r2SCAN+rVV10 predicts that BaLa2S6 in Pmn2_1 has a formation energy of -1.99 eV/atom.

r2SCAN predicts that glaserite-type K3TmV2O8 has a formation energy of -2.83 eV/atom.

PBE predicts that KClO4 in F-43m has a formation energy of -0.60 eV/atom. When KClO4 (Pnma) is measured, the formation enthalpy is -432.75 kJ/mol (298 K).

r2SCAN predicts that BaMnZnP2 in P42/mmc has a formation energy of -0.93 eV/atom.

r2SCAN+rVV10 gives Cu5O2(SeO3)2Cl2 in P-1 a formation energy of -0.83 eV/atom.

r2SCAN+U gives SrCoGe2O6 in C2/c a formation energy of -2.15 eV/atom.

r2SCAN gives KBaLaVO5 in P4/n a formation energy of -2.85 eV/atom.

r2SCAN gives KNa2VO4 in Ama2 a formation energy of -2.31 eV/atom.